Calculations on a complex of zirconium-site aluminum and hafnium-site silicon in HfZrO4 (HZO) (space group Pc, #7) (polar orthorhombic phase, Hf and Zr in alternate (001) planes, charge 0, spin 1/2, about C1 symmetry, nucleus: Hf with 7 O at 2.00 to 2.74 Å, 2.74 Å from the atom with the most spin) with PBEsol on HSE06 geometries (remark: a lower, rearranged state exists; the isotropic part lacks core polarization) yield a ¹⁷⁷Hf Fermi contact hyperfine interaction of -4.78 MHz and an axial part (A∥ − A_iso)/2 of the ¹⁷⁷Hf hyperfine tensor of 0.15 MHz. With r2SCAN on HSE06 geometries, we obtain for hafnium-site tungsten in polar orthorhombic hafnia (space group Pca2_1, #29) (charge -2, spin 1, about C1 symmetry, nucleus: Hf with 7 O at 2.08 to 2.27 Å, 3.78 Å from the atom with the most spin) (remark: hardly checked against measurements for such a metal; this charge is never the stable one; the electron may be partly the host's own; the isotropic part lacks core polarization) a ¹⁷⁷Hf Fermi contact hyperfine interaction of 5.79 MHz and an axial part (A∥ − A_iso)/2 of the ¹⁷⁷Hf hyperfine tensor of 0.38 MHz.